Calculated properties

formula, system, functional, remark, result
"Si(100)-(2×1):OH,H (1 OH + 1 H per dimer, all OH on one side of the row)", "reaction O-H* + O-Ti(NMe2)3* → (O)2Ti(NMe2)2* + HNMe2 (later ligand exchange; following O-H* + Ti(NMe2)4 → O-Ti(NMe2)3* + HNMe2; the grafted Ti is bonded to one O of the surface), 1.18 nm² supercell", r²SCAN+rVV10, the saddle covers only part of the step, change in the slab's outward dipole per supercell on going from the initial surface to the saddle point 0.47 e Å; Hirshfeld net atomic charge of the reacting oxygen in the activated complex -0.41 e; Hirshfeld net atomic charge of the reacting hydrogen in the activated complex 0.07 e; Hirshfeld net atomic charge of the reacting titanium in the activated complex 0.89 e; Hirshfeld net atomic charge of the reacting nitrogen in the activated complex -0.16 e
low-cristobalite SiO₂(101) carrying 4.9 single silanol (≡Si–OH) sites per nm², "etch step (*O)3SiF + HF(g) → (*O)2SiF2 + *OH (HF breaking the Si-O back bond; biaxially strained by -2%), 1.57 nm² surface cell", r²SCAN+rVV10, -, outward supercell dipole with surface-bound products minus that of the starting surface -0.13 e Å